Computed values

Q: What does r2SCAN give for the (114) surface plane of Y2MgAu6 (I4/mmm)?
A: The workfunction is 3.62 eV.

Task: estimate the HSE06 result for Ca2InGa2GeSi2O12F (P2_1/m).
Answer: calculated bandgap energy 5.15 eV

Task: estimate the r2SCAN result for the (112) surface of Ni3Ge (I4/mmm) (no spin).
Answer: workfunction 4.92 eV

Task: estimate the optB86b-vdW result for HfSBr (R3m).
Answer: D_calc 6.97 g/cm^3, energy above the convex hull of competing phases 158 meV atom⁻¹ and D(E_F) 0.78 per eV per atom

Task: estimate the r2SCAN result for TaW2N (P4/nmm).
Answer: magnetic moment per atom 0.00 μ_B/atom

Q: What does r²SCAN+rVV10 give for Rb2Tl2HgMn5Te8 (Pba2)?
A: The magnetic moment per atom is 0.00 μ_B/atom.

Task: estimate the Boltzmann equation in the hybrid HSE06 result for Mg3Ta6O11 (P-3m1) (temperature: 300).
Answer: HSE06 lattice thermal conductivity κ_lat at room temperature, averaged over x, y and z 18.1 W/(m K), HSE06-BTE phonon thermal conductivity at room temperature, minimised over all directions 15.00 W/(m K), ratio of maximum to minimum directional lattice thermal conductivity at room temperature from the Boltzmann transport equation with HSE06 1.31, mean relative phonon linewidth at room temperature (BTE, HSE06) 0.86 % and κ_C/(κ_P + κ_C) at room temperature (phonon BTE, HSE06) 1.39 %

Q: What does r2SCAN give for TlBa3Cu8Te2Se6 (P4/mmm)?
A: The ΔH_f is -0.79 eV/atom.

Q: What does r²SCAN+rVV10 give for the (0001) surface plane of molybdenum(IV) selenide (P-6m2)?
A: The surface energy σ is 0.19 J/m2.

Q: What does r2SCAN give for NiReO4 (P2/c)?
A: The elastic shear modulus is 72 GPa and the E-modulus is 190 GPa.

Task: estimate the r²SCAN+rVV10 result for Cu2In2TiS4 (P4_2/mcm).
Answer: elastic shear modulus 16 GPa and E-modulus 42 GPa

Task: estimate the optB88-vdW result for bismuth sulphide (P-3m1).
Answer: magnetic moment per atom 0.00 μ_B/atom

Q: What does r2SCAN give for wurtzite AlN (P63mc)?
A: The r2SCAN phonon thermal conductivity in the a direction at room temperature from Boltzmann transport theory is 349.49 W/(m K), the lattice contribution to the thermal conductivity along b at room temperature (Boltzmann transport, r2SCAN meta-GGA) is 349.49 W/(m K), the κ_ph ∥ c (300 K, BTE, r2SCAN) is 311.76 W/(m K), the mean free path above which phonons carry half of the heat at room temperature (Boltzmann transport, r²SCAN) is 272.7 nm, the isotopically pure average lattice thermal conductivity at room temperature (r2SCAN, BTE) is 337.22 W/(m K) and the relative weight of four-phonon processes in the scattering of heat-conducting phonons at room temperature (r2SCAN Boltzmann transport) is 2.1 %.
When AlN (P63mc) is measured, the thermal conductivity is 170 W/(m K) (packaging ceramic) and the thermal conductivity is 180 W/(m K) (substrate ceramic).

Task: estimate the r²SCAN, from the optical spectrum result for Pd5B (P2_1/c).
Answer: Drude plasma frequency 4.95 eV

Task: estimate the r2SCAN result for K5Na2LiSi8 (P2_12_12_1).
Answer: ΔH_f -0.14 eV/atom

Q: What does r2SCAN give for Th2Ir3Al (R-3m)?
A: The bulk modulus B is 179 GPa.

Q: What does r2SCAN give for Nb2Mo2C3 (C2/c)?
A: The ΔH_f is -0.37 eV/atom.

Q: What does PBEsol give for the (310) surface plane of Ta4O (C2/m)?
A: The workfunction is 4.46 eV.

Q: What does r2SCAN give for Zn4Si (P-3m1)?
A: The ΔH_f is 0.12 eV/atom.

Task: estimate the DFT (r²SCAN) result for Mg3VO4 (Pm-3m) (start: r²SCAN).
Answer: E_g (r2SCAN starting point of G0W0) 1.68 eV

Task: estimate the r²SCAN+rVV10 result for the (001) surface plane of Ga3OCl5 (P-1).
Answer: ionization potential 7.09 eV

Task: estimate the r2SCAN result for RaPbDyTaO6 (P2_1/c).
Answer: energy above the convex hull of competing phases 29 meV atom⁻¹

Task: estimate the r²SCAN+rVV10 result for the (11-21) surface of NdYIn2O6 (P31m) (remark: may be polar).
Answer: surface energy σ 1.59 J/m2

Task: estimate the r2SCAN result for the (110) surface plane of ScGaTi4Nb2O16 (P2).
Answer: surface energy σ 1.14 J/m2